hexagonal intermetallic Ti3Mn2Ga3 [P-62m]
functional: r2SCAN meta-GGA
size of the Mn NMR quadrupolar coupling C_Q: 10.6 MHz
highest nuclear quadrupole resonance frequency of manganese: 3.18 MHz
V_zz(Ga): -7.28 ×10²¹ V/m²
quadrupole asymmetry parameter for gallium: 0.68
size of the Ga NMR quadrupolar coupling C_Q: 30.1 MHz
highest nuclear quadrupole resonance frequency of gallium: 16.2 MHz